Computed values

Fe2Co3Cu3 (P4mm) | PET-OMat-S (machine-learned potential) | single-crystal elastic constant C44: 109.2 GPa | Voigt-Reuss-Hill Poisson ratio ν$_{VRH}$: 0.307
tetragonal Co-Pt-Ni compound CoPtNi (P4/nmm) | SevenNet-0 (machine-learned potential) | single-crystal elastic constant C44: 94.33 GPa | Voigt-Reuss-Hill Poisson ratio ν$_{VRH}$: 0.391 | longitudinal wave velocity of the polycrystalline aggregate: 4.899 km/s | v$_{t}$ (polycrystal): 2.069 km/s | Debye temperature from elastic constants: 299.7 K
hexagonal InAl$_{3}$C$_{3}$ (indium aluminum carbide) (P-6m2) | PET-OMAD-S (machine-learned potential) | single-crystal elastic constant C44: 17.37 GPa | Voigt-Reuss-Hill Poisson ratio ν$_{VRH}$: 0.367
rhombohedral calcium tin oxide (R-3) | SevenNet-0 (machine-learned potential) | single-crystal elastic constant C44: 50.90 GPa | Voigt-Reuss-Hill Poisson ratio ν$_{VRH}$: 0.312 | longitudinal wave velocity of the polycrystalline aggregate: 6.211 km/s | v$_{t}$ (polycrystal): 3.249 km/s | Debye temperature from elastic constants: 450.6 K; vs experiment: CaSnO3 (orthorhombic, Pnma): longitudinal speed of sound = 6.97 km/s (polycrystal); CaSnO3 (perovskite structure, Pnma): transverse speed of sound = 3.87 km/s (polycrystal)